Formula	Space group	Functional	Result	experimental value
Li4Ni3Ti3O16Te2	Cm, monoclinic	DFT-r2SCAN	density 4.76 g/cm^3; energy relative to competing phases 44 meV per atom; cohesion energy 5.10 eV atom⁻¹	-
Sn2Pd9Ta	P4/mmm, tetragonal	DFT-r2SCAN	density 12.04 g/cm^3; energy relative to competing phases 39 meV per atom; cohesion energy 4.74 eV atom⁻¹; electronic density of states at the Fermi level N(EF) 0.45 per eV per atom	-
Sr3Ga2P4	C2/c	r²SCAN+rVV10	density 3.94 g/cm^3; energy relative to competing phases -15 meV per atom; cohesion energy 3.96 eV atom⁻¹	density = 3.931 g/cm³ (monoclinic, single crystal, 200 K, X-ray density)
Si5Te6	R-3m, rhombohedral	r²SCAN+D4	density 5.47 g/cm^3; energy relative to competing phases 241 meV per atom; electronic density of states at the Fermi level N(EF) 0.25 per eV per atom	-
In5Ni2Sc4	P2/m, monoclinic	DFT-r2SCAN	density 6.48 g/cm^3; energy relative to competing phases 10 meV per atom; cohesion energy 3.94 eV atom⁻¹; electronic density of states at the Fermi level N(EF) 0.55 per eV per atom	-
PtIr5	P4/mmm, tetragonal	DFT-r2SCAN	density 22.23 g/cm^3; energy relative to competing phases 30 meV per atom; cohesion energy 6.85 eV atom⁻¹; electronic density of states at the Fermi level N(EF) 1.02 per eV per atom	-
Zn2HgMgO4	I-42m, tetragonal	DFT-r2SCAN	density 6.67 g/cm^3; energy relative to competing phases 96 meV per atom; cohesion energy 3.61 eV atom⁻¹	-
TaZr3C2N2	R-3m, rhombohedral	DFT-r2SCAN	density 8.74 g/cm^3; energy relative to competing phases -3 meV per atom; cohesion energy 7.66 eV atom⁻¹; electronic density of states at the Fermi level N(EF) 0.29 per eV per atom	-